Simulation summary

Task: estimate the PET-OMAD-S (machine-learned potential) result for La5YSb6 in C2/m, monoclinic.
Answer: G_H 15.49 GPa, Hill Young's modulus E_H 42.19 GPa, ν_H 0.362, aggregate compressional wave velocity V_P 3.366 km/s, aggregate shear-wave velocity V_S 1.566 km/s and θ_D^el 163.4 K

Task: estimate the PET-OMAD-S (machine-learned potential) result for Ru2IrSi3 in P4/mmm.
Answer: G_H 89.12 GPa, Hill Young's modulus E_H 239.7 GPa, elastic stiffness constant C11 357.4 GPa, elastic stiffness constant C12 222.1 GPa, elastic stiffness constant C13 189.7 GPa and elastic stiffness constant C33 398.6 GPa

Q: What does PET-OMat-S (machine-learned potential) give for MoPt2Cu in P4/mmm?
A: The G_H is 94.23 GPa, the Hill Young's modulus E_H is 245.6 GPa, the elastic stiffness constant C11 is 374.7 GPa, the elastic stiffness constant C12 is 117.5 GPa, the elastic stiffness constant C13 is 158.0 GPa and the elastic stiffness constant C33 is 264.5 GPa.

Task: estimate the EAM (force field) result for NiAg8 in I4/mmm, tetragonal.
Answer: G_H 35.10 GPa, Hill Young's modulus E_H 95.31 GPa, elastic stiffness constant C11 168.8 GPa, elastic stiffness constant C12 65.86 GPa, elastic stiffness constant C13 99.32 GPa and elastic stiffness constant C33 137.5 GPa

Q: What does PET-MAD-S 1.6+D3(BJ) (machine-learned potential) give for In2GaP2Sb in I-4m2?
A: The G_H is 28.23 GPa, the Hill Young's modulus E_H is 73.48 GPa, the elastic stiffness constant C11 is 102.6 GPa, the elastic stiffness constant C12 is 31.76 GPa, the elastic stiffness constant C13 is 48.43 GPa and the elastic stiffness constant C33 is 92.86 GPa.

Q: What does EAM (force field) give for MgZrPdAg in F-43m, cubic?
A: The G_H is 29.32 GPa, the Hill Young's modulus E_H is 81.38 GPa, the elastic stiffness constant C11 is 130.8 GPa, the elastic stiffness constant C12 is 115.5 GPa, the elastic stiffness constant C44 is 65.46 GPa and the ν_H is 0.388.

Q: What does SevenNet-l3i5 (machine-learned potential) give for Ca5MgTe4S2 in C2/m, monoclinic?
A: The G_H is 22.04 GPa, the Hill Young's modulus E_H is 56.24 GPa, the ω_max(Γ) of the simulation cell is 232.7 cm-1, the ν_H is 0.276, the aggregate compressional wave velocity V_P is 4.293 km/s and the aggregate shear-wave velocity V_S is 2.389 km/s.

Q: What does SevenNet-0 (machine-learned potential) give for YWN3 in C2/m, monoclinic (remark: doubtful: it relaxed to a cell whose proportions differ from the given one's by over 8%)?
A: The G_H is 42.38 GPa, the Hill Young's modulus E_H is 113.5 GPa, the ν_H is 0.339, the aggregate compressional wave velocity V_P is 4.915 km/s, the aggregate shear-wave velocity V_S is 2.424 km/s and the θ_D^el is 332.3 K.

Task: estimate the PET-MAD-S 1.6 (machine-learned potential) result for Mg2LaAs2 in P-3m1, trigonal.
Answer: G_H 35.02 GPa, Hill Young's modulus E_H 88.04 GPa, elastic stiffness constant C11 102.7 GPa, elastic stiffness constant C12 38.75 GPa, elastic stiffness constant C13 40.42 GPa and elastic stiffness constant C33 98.63 GPa

Task: estimate the r2SCAN meta-GGA result for ordered ZnS0.2Se0.8 in I-4, tetragonal.
Answer: G_H 31.88 GPa, Hill Young's modulus E_H 82.77 GPa, elastic stiffness constant C11 103.4 GPa, elastic stiffness constant C12 46.42 GPa, elastic stiffness constant C13 55.19 GPa and elastic stiffness constant C33 94.53 GPa

Task: estimate the MACE-MPA-0 (machine-learned potential) result for CdSn3Te4 in Pm-3m.
Answer: G_H 19.44 GPa, Hill Young's modulus E_H 49.85 GPa, ω_max(Γ) of the simulation cell 72.56 cm-1, enthalpy of mixing ΔH_mix from the Fm-3m end members SnTe and CdTe 5.516 meV/atom, ν_H 0.282 and aggregate compressional wave velocity V_P 3.168 km/s

Task: estimate the MACE-MPA-0 (machine-learned potential) result for Ta2MoGe2Si4 in C2, monoclinic.
Answer: G_H 140.3 GPa, Hill Young's modulus E_H 349.6 GPa, ν_H 0.246, aggregate compressional wave velocity V_P 6.799 km/s, aggregate shear-wave velocity V_S 3.945 km/s and θ_D^el 532.8 K

Q: What does rVV10 give for MgSn3O4 in C2/m, monoclinic?
A: The G_H is 17.38 GPa, the Hill Young's modulus E_H is 44.61 GPa and the ν_H is 0.283.

Q: What does PET-OMAD-S (machine-learned potential) give for Rb2CdSn in Cmcm, orthorhombic?
A: The G_H is 6.07 GPa, the Hill Young's modulus E_H is 15.71 GPa, the ν_H is 0.294, the aggregate compressional wave velocity V_P is 2.238 km/s, the aggregate shear-wave velocity V_S is 1.209 km/s and the θ_D^el is 117.3 K.

Task: estimate the PET-OMat-S (machine-learned potential) result for Cd2Zn4STeSe4 in Cm, monoclinic.
Answer: G_H 21.74 GPa, Hill Young's modulus E_H 56.94 GPa, ω_max(Γ) of the simulation cell 276.1 cm-1, enthalpy of mixing ΔH_mix from the Cm end members Cd2Zn4STe5 and Cd2Zn4SSe5 9.409 meV/atom, ν_H 0.309 and aggregate compressional wave velocity V_P 3.925 km/s

Q: What does MACE-MPA-0 (machine-learned potential) give for Ni2PtF8 in C2/m, monoclinic (remark: not the ground state)?
A: The G_H is 30.71 GPa, the Hill Young's modulus E_H is 80.42 GPa, the ν_H is 0.309, the aggregate compressional wave velocity V_P is 4.426 km/s, the aggregate shear-wave velocity V_S is 2.327 km/s and the θ_D^el is 335.1 K.

Q: What does PET-OMat-S (machine-learned potential) give for Ta6Mo5Co in Immm, orthorhombic?
A: The G_H is 75.71 GPa, the Hill Young's modulus E_H is 203.7 GPa, the ν_H is 0.345, the aggregate compressional wave velocity V_P is 4.843 km/s, the aggregate shear-wave velocity V_S is 2.355 km/s and the θ_D^el is 309.7 K.

Q: What does PET-OMAD-S (machine-learned potential) give for Y6Pb3GeSi4 in P1?
A: The G_H is 19.89 GPa, the Hill Young's modulus E_H is 54.52 GPa, the ω_max(Γ) of the simulation cell is 381.9 cm-1, the ν_H is 0.370, the aggregate compressional wave velocity V_P is 3.751 km/s and the aggregate shear-wave velocity V_S is 1.702 km/s.

Q: What does MACE-MPA-0 (machine-learned potential) give for In2AlAs3 in P-3m1, trigonal?
A: The G_H is 28.31 GPa, the Hill Young's modulus E_H is 74.56 GPa, the elastic stiffness constant C11 is 106.3 GPa, the elastic stiffness constant C12 is 45.94 GPa, the elastic stiffness constant C13 is 52.48 GPa and the elastic stiffness constant C33 is 96.53 GPa.

Task: estimate the PET-OMat-S (machine-learned potential) result for Ir4Ag2Rh in Cmcm, orthorhombic.
Answer: G_H 88.12 GPa, Hill Young's modulus E_H 230.8 GPa, ω_max(Γ) of the simulation cell 209.5 cm-1, enthalpy of mixing ΔH_mix from the I4/mmm end members Ir4Rh3 and Ir4Ag3 106.7 meV/atom, ν_H 0.310 and aggregate compressional wave velocity V_P 4.362 km/s

Q: What does SevenNet-0 (machine-learned potential) give for Ba2IrO3 in Immm, orthorhombic?
A: The G_H is 32.57 GPa, the Hill Young's modulus E_H is 84.71 GPa, the ν_H is 0.301, the aggregate compressional wave velocity V_P is 3.821 km/s, the aggregate shear-wave velocity V_S is 2.040 km/s and the θ_D^el is 257.9 K.

Q: What does rVV10 give for ordered Si0.5Ge0.5S2 in P21, monoclinic?
A: The G_H is 9.59 GPa, the Hill Young's modulus E_H is 24.70 GPa, the ω_max(Γ) of the simulation cell is 535.1 cm-1, the enthalpy of mixing ΔH_mix from the P21/c end members SiS2 and GeS2 is 0.306 meV/atom and the ν_H is 0.287.

Q: What does SevenNet-0+D3(BJ) (machine-learned potential) give for CdZnSiO4 in P2/m, monoclinic?
A: The G_H is 55.96 GPa, the Hill Young's modulus E_H is 151.8 GPa, the ν_H is 0.357, the aggregate compressional wave velocity V_P is 6.290 km/s, the aggregate shear-wave velocity V_S is 2.969 km/s and the θ_D^el is 460.4 K.

Task: estimate the MACE-MPA-0 (machine-learned potential) result for Cu2SiSe3 in Cmc21, orthorhombic.
Answer: G_H 22.85 GPa, Hill Young's modulus E_H 60.81 GPa, ν_H 0.330, aggregate compressional wave velocity V_P 4.210 km/s, aggregate shear-wave velocity V_S 2.119 km/s and θ_D^el 255.1 K